DFT results

r2SCAN run on Rh3Al (I4/mmm) finished: average volume per atom = 13.7 Å3/atom
r2SCAN+U run on Rb3Mn2O8 (R-3m) finished: average volume per atom = 17.2 Å3/atom